crystal  case  method  remark  ²⁷Al quadrupolar coupling constant [MHz]
alpha-aluminum oxide  Ir_Al, charge -3, spin 1/2, about C1 symmetry, nucleus: Al with 3 O at 1.79 to 1.81 Å, 2.34 Å from the atom with the most spin  r2SCAN on HSE06 geometries  this charge is never the stable one; the sign means little, as η is near 1  4.19